According to HSE06, YAg2Al in Fm-3m, no. 225 has a calculated E_gap of 0.00 eV. At the DD-RSH-CAM level, Cd2GeSiN4 in I-4, no. 82 shows a calculated E_gap of 2.96 eV.